DFT results

| Compound | Symmetry | Case | Functional | Remark | Result | measured |
|---|---|---|---|---|---|---|
| PaBaO3 | Pm-3m, #221 | - | DFT-PBEsol | doubtful | largest on-site spin moment 0.574 μ_B | - |
| Zr2Hf5N7 | C2/m, #12 | at p = 9 GPa | DFT-PBE | - | mean density of states in a window of roughly ±0.4 eV centred on EF 0.297 states/eV per atom | - |
| Ti2Ta3C5 | C2/m, #12 | - | DFT-PBEsol | - | formation energy from the elements -0.84 eV/atom | - |
| NiMnBa2O6 | P4/mmm, #123 | uniaxial strain ∥ [110]: -0.5% | revPBE | - | mean density of states in a window of roughly ±0.2 eV centred on EF 0.976 states/eV per atom; electron spin polarization in an energy window around EF -2.31 %; largest on-site spin moment 2.430 μ_B | - |
| ordered Zr0.5Hf0.5O2 | P-4m2, #115 | uniaxial strain ∥ [110]: +3.6% | DFT-PBE | - | cell volume per atom 11.7 A^3/atom | - |
| WTe2 | - | sheet, +0.75% biaxial strain in its plane | PBE+SOC | - | ionisation energy 4.43 eV | - |
| ordered SnSe0.25S1.75 | - | 2D sheet | rVV10 | - | conduction-band effective mass 0.39 m₀ | - |
| ordered Mg0.5Zn0.5O | P3m1, #156 | - | WC | doubtful | hole effective mass (harmonic mean over directions) 0.740 m₀ | - |
| AuNi | R-3m, #166 | ε_biax = -2% in the (0001) plane | EAM (force field) | - | cell volume per atom 14.0 A^3/atom | - |
| zinc-blende ZnSe | - | - | GW (G0W0 from LDA) | - | theoretical direct gap Eg,dir 2.109 eV | band gap = 2.67 eV (zincblende) |
| MnFeSSe | R3m, #160 | ε_biax = +2.4% in the (10-10) plane | DFT-PBE | - | mean carrier speed at the Fermi energy 3.007 10⁵ m/s; largest on-site spin moment 3.537 μ_B | - |
| VZrSe4 | - | sheet | DFT-r2SCAN | - | mean density of states in a window of roughly ±0.2 eV centred on EF 0.301 states/eV per atom; electron spin polarization in an energy window around EF 69.84 %; largest on-site spin moment 1.444 μ_B | - |